DFT results

crystal	symmetry	system	functional	remark	result
hexagonal lanthanum tribromide	-	+2.4% biaxial strain parallel to (0001), zero out-of-plane strain	PBEsol	-	nearest-neighbor distance averaged over all atoms 3.072 angstrom; minimum first-shell distance around Br 3.072 angstrom; largest Br–ligand distance in the first coordination shell 3.206 angstrom
platinum ditelluride	No. 227	with the lattice vectors of SnTe2	LDA	-	nearest-neighbor distance averaged over all atoms 2.674 angstrom; average of the 6 shortest interatomic distances from the Pt site 2.674 angstrom
GeSi5C6	No. 156	with the lattice vectors of SnSi5C6	PBE	-	nearest-neighbor distance averaged over all atoms 1.941 angstrom; average of the 4 shortest interatomic distances from the Ge site 1.994 angstrom
NbCd	Pmma	+1% biaxial strain in the (001) plane, other dimensions held	r²SCAN	-	nearest-neighbor distance averaged over all atoms 2.836 angstrom; minimum first-shell distance around Cd 2.882 angstrom; largest Cd–ligand distance in the first coordination shell 3.169 angstrom
CrMoN2	No. 8	+2.4% (100) biaxial strain	PBEsol	doubtful: the cells may differ in a second way, such as a distortion that only some of them made, so their differences needn't come from the stated change	nearest-neighbor distance averaged over all atoms 2.034 angstrom; minimum first-shell distance around Mo 2.079 angstrom; largest Mo–ligand distance in the first coordination shell 2.204 angstrom
Sc2Se2Te	-	two-dimensional (2D) nanosheet	LDA	-	nearest-neighbor distance averaged over all atoms 2.649 angstrom; thickness d from the bottommost to the topmost atom 6.378 angstrom; lattice constant a 3.889 angstrom; average of the 3 shortest interatomic distances from the Sc site 2.570 angstrom
HfTiV2O8	No. 3	+1.6% biaxial strain parallel to (001), zero out-of-plane strain	PBE	-	nearest-neighbor distance averaged over all atoms 1.942 angstrom; minimum first-shell distance around V 1.913 angstrom; largest V–ligand distance in the first coordination shell 2.053 angstrom
IrO2	P42/mnm	-4.5% uniaxial strain along [001], other dimensions held	PBEsol	-	nearest-neighbor distance averaged over all atoms 1.923 angstrom; minimum first-shell distance around O 1.923 angstrom; largest O–ligand distance in the first coordination shell 1.947 angstrom